Computed values

Compound & Space group & Case & Method & Calculated smallest direct gap [eV] \\
\hline
Cu$_{2}$GaBTe$_{4}$ & I$\bar{4}$ & under uniaxial strain of +0.5% in the [100] direction & B3PW91 & 2.091 \\
HfSn$_{3}$O$_{8}$ & P$\bar{4}$m2 & -1.5% axial strain along [001] at fixed cross-section & WC & 2.587 \\
ordered Cs$_{0.5}$K$_{0.5}$NaTe & P4mm & - & DD-RSH-CAM & 3.547 \\
aluminium antimonate & Cmcm & - & GW (G0W0@HSE06) & 4.316 \\